Simulation summary

Compound & Case & Method & Remark & Net Mo growth per cycle (400 °C) [atoms/nm²] \\
\hline
thermal-mode ALD Mo on Mo(110) (precursor: MoO₂I₂, co-reactant: CO) & doses: 10 Pa for 2 s then 100 Pa for 10 s, with 5 s purges & a mean-field microkinetic model on r²SCAN+rVV10//rev-vdW-DF2 (worse than guessing on published processes) & this model missed its lab check; saturation is unsure, as dense layers rebuild the surface; no growth of Mo, with solid C favoured; that may be false, as this functional puts deposition too far uphill; not yet steady & 0.00 \\